zinc-blende BeSe (F-43m), -2.4% uniaxial strain along [110] | PBEsol on HSE06 bands+SOC | electron mobility averaged over all directions at room temperature: 649.2 cm²/(V s) | electron mobility parallel to the applied stress at room temperature: 570.9 cm²/(V s) | average electron mobility perpendicular to the stress at room temperature: 688.4 cm²/(V s) | μh (300 K, directional average): 455.3 cm²/(V s) | longitudinal hole mobility μh (along the stress, T = 300 K): 820.7 cm²/(V s) | 300 K mobility of holes averaged over directions perpendicular to the stress: 272.6 cm²/(V s)